[r2SCAN] Ag4ZnCdGe2Se6Te2 (Pm): density of states within about 0.4 eV of the Fermi level = 0.262 states/eV per atom, energy of mixing from Ag2ZnGeSe3Te and Ag2CdGeSe3Te in the Amm2 structure = 1.547 meV/atom
[HSE06] Cr5B6 (#65), Ni-for-Cr substitution (site 2 of 3), 1 in 20: density of states within about 0.4 eV of the Fermi level = 0.372 states/eV per atom
[LDA] beta-nickel monoaluminide, Pd-for-Al substitution, 1 in 16: density of states within about 0.4 eV of the Fermi level = 0.448 states/eV per atom
[r2SCAN+rVV10+SOC] Pt3In (#12), Sn-for-In substitution, 1 in 8: density of states within about 0.4 eV of the Fermi level = 0.570 states/eV per atom